Calculated properties

HSE06 hybrid DFT gives the (010) face of W3CrB4 in Imm2, orthorhombic (7.7 Å film) a net spin moment of 0.31 μ_B/atom. r2SCAN+rVV10 predicts that the (110) face of TaMnCo2 in Fm-3m, cubic (4.2 Å film) has a net spin moment of 1.24 μ_B/atom. OFR2 predicts that Nb2FeB2 in P4/mbm has a net spin moment of 0.36 μ_B/atom. HSE06 hybrid DFT predicts that the (11-20) face of Cs2FeF6 in P-3m1, trigonal (12.2 Å film) has a net spin moment of 0.44 μ_B/atom. HSE06 hybrid DFT gives Ce2In in P63/mmc a net spin moment of 0.99 μ_B/atom. mBEEF predicts that K2OsBr6 in C2/m, monoclinic has a net spin moment of 0.22 μ_B/atom. HISS gives the (10-10) surface of GdAuSn in P63mc (4.0 Å film) a net spin moment of 2.51 μ_B/atom. DFT (PBEsol) predicts that a film, in (001) orientation, of Co3PtNi2 (about 10 Å thick, with Ru for the outermost Co) has a net spin moment of 1.09 μ_B/atom. HSE06 hybrid DFT gives RhMnNi2Se8 in C2/m (remark: not the ground state) a net spin moment of 0.24 μ_B/atom. r2SCAN meta-GGA predicts that the (110) surface of ZrRuFeSn in F-43m (11.1 Å film) (remark: doubtful) has a net spin moment of 0.37 μ_B/atom. DFT (PBEsol) predicts that the (0001) face of DyOF in R-3m, rhombohedral (6.3 Å film) has a net spin moment of 1.67 μ_B/atom. PBEsol+SOC predicts that the (111) surface of Hf2Co6B in Fm-3m (4.3 Å film) has a net spin moment of 0.55 μ_B/atom. HSE06 hybrid DFT gives MgMnZn4Se6 in P-6 a net spin moment of 0.42 μ_B/atom. HSE06 hybrid DFT gives the (110) surface of Fe3PtPd2 in Pmmm (8.7 Å film) a net spin moment of 1.85 μ_B/atom. BLYP gives a film, in (001) orientation, of RbTiSe2 (about 8 Å thick (on the ordered crystal's own axes)) a net spin moment of 0.25 μ_B/atom. r2SCAN+D3(BJ) gives VP2S6 in R3 a net spin moment of 0.11 μ_B/atom. WC predicts that Ni6AgBi in P4/mmm, tetragonal (remark: doubtful) has a net spin moment of 0.12 μ_B/atom. HSE03 predicts that the (100) surface of FeF2 in C2/m (7.7 Å film) (remark: not the ground state) has a net spin moment of 1.33 μ_B/atom. r2SCAN meta-GGA predicts that a film, in (100) orientation, of ZrCoPt2 (about 8 Å thick ({110} on the underlying tetragonal axes), with Fe for the outermost Co) has a net spin moment of 0.54 μ_B/atom. DFT (PBEsol) predicts that the (11-20) surface of NiCuF6 in R-3 (7.3 Å film) (remark: doubtful) has a net spin moment of 0.19 μ_B/atom. HSE12s gives the (100) face of Co3Ni in Pmmn, orthorhombic (4.0 Å film) (remark: doubtful: the cells may be in different spin or electronic states, so their differences needn't come from the stated change) a net spin moment of 1.78 μ_B/atom. OFR2 gives Fe4Al3 in I4/mmm, tetragonal a net spin moment of 1.24 μ_B/atom. DFT (PBEsol) predicts that the (100) face of Gd2CoAl4Ge2 in I4/mmm, tetragonal (4.1 Å film) has a net spin moment of 1.65 μ_B/atom. DFT (PBEsol) predicts that the (111) face of MnIr3 in Pm-3m, cubic (8.7 Å film) has a net spin moment of 0.53 μ_B/atom.